Calculated properties

Crystal & Space group & System & Method & Remark & Result \\
\hline
a bilayer of GaSe-type Ga2SeTe (Te-Ga-Ga-Se from the bottom) on GaSe-type Ga2SeTe (Se-Ga-Ga-Te from the bottom) in AbbA BaaB stacking & - & sites lettered from the bottom, anions in capitals & optB86b-vdW & not checked against measurements & VBM relative to the vacuum level above -5.532 eV; CBM energy referenced to the top-surface vacuum level -4.525 eV \\
F-covered monoclinic HfO$_{2}$($\bar{1}$11), 18.3 F atoms/nm² & - & ligand transfer F* + CCl4 → Cl* + CFCl3, which hands Cl to a top Hf atom (originally bonded to 5 F and 3 O), A = 1.31 nm² per surface cell & ωB97M-V//r2SCAN+rVV10 & r2SCAN+rVV10 missed its lab check on barriers; a lower path may exist; the starting site has a lower form; the surface is metastable, as it has a lower form & activation energy E$_{a}$, referenced to the adsorbed state 1.11 eV; transition state energy with respect to the separated reactants 0.62 eV; reverse barrier from the adsorbed products 0.27 eV \\
layered hexagonal Zn$_{0.67}$Mg$_{0.33}$O (flatness imposed) with an S content of 2.08% on the anion sublattice & - & fully relaxed, single Zn$_{32}$Mg$_{16}$O$_{47}$S SQS & r2SCAN+rVV10 & the same calculation in HSE06 missed its lab check & calculated VBM–CBM gap (counting any defect levels) 1.95 eV \\
aqueous conversion of [Ce(C3H2O4)(OH)(H2O)4]⁺ (pentagonal bipyramidal, singlet, ligand bound by 2 carboxyl O) to [Ce(C3H3O4)(OH)2(H2O)5]⁺ (dodecahedral, singlet, ligand bound by 1 carboxyl O, protonated at carboxyl O) & - & balanced by liquid water; ligand, in any protonation state: malonate & ωB97M-V/SMD//B3LYP-D4 with 12 explicit outer waters and a learned potential's vibrations & not checked against measurements; unsure by about 10 kJ/mol & standard Gibbs free energy change at 25 °C 20.0 kJ/mol \\
nickel monoaluminide (NiAl) & Pm$\bar{3}$m, No. 221 & kink in a step parallel to the [1$\bar{1}$1] direction on the (110) facet, unreconstructed vicinal (6 5 $\bar{2}$), kink separation 8.3 Å, terrace width 7.7 Å, kink Al excess of −0.5 atoms relative to crystal and terraces, Ni atoms of coordination 10 (neighbours within 2.98 Å), averaged & DFT (PBEsol) & - & atomic shift from the bulk-truncated position perpendicular to the vicinal plane (positive toward the vacuum) -0.12 Å; mean signed deviation of bond lengths from their bulk values -2.1 %; mean energy of the filled d states (E$_{F}$ set to zero) -1.96 eV \\
one Pb atom on substrate-free monolayer 1H-WSe$_{2}$ with an isolated O_Se point defect in the top Se sublayer & - & - & rev-vdW-DF2 on r2SCAN+rVV10 geometries & not checked against measurements; assumes that the spin changes freely & penetration barrier from above, relative to the landing site 5.77 eV; E$_{a}$ for penetration of the sheet from below, from the landing site 5.54 eV \\
indium gallium zinc oxide (ZnInGaO$_{4}$) & R3m, No. 160 & Mn$_{In}$, ordered structure, charge state +1, 3 unpaired electrons, free-carrier scattering neglected, defect concentration 1 × 10²⁰ cm⁻³ & r2SCAN + T-matrix and Boltzmann transport & this method missed its lab check on dopants that give free carriers; the defect's scattering is probably a little low; leaves out scattering by the defect's spin or reorientation; the change in the bonds probably reaches beyond the atoms calculated; the real, disordered material conducts heat much less well & lattice thermal conductivity perpendicular to the c axis at room temperature 24.3 W/mK; c-axis lattice thermal conductivity κ$_{L}$ at room temperature 16.0 W/mK \\
α-germanium & - & Ni$_{Ge}$, ground-state configuration in each charge state & DFT (r2SCAN) & - & min eig(P$_{ij}$), elastic dipole tensor, q = -2, E$_{F}$ − E$_{VBM}$ = 0 (positive for expansion) -4.9 eV; intermediate principal component of the defect elastic dipole in charge state -2, Fermi energy at the valence-band maximum, positive for a defect that expands the host -4.0 eV; P$_{max}$(q = -2, E$_{F}$ = E$_{VBM}$), largest eigenvalue of the elastic dipole tensor (positive = expansion) 2.5 eV \\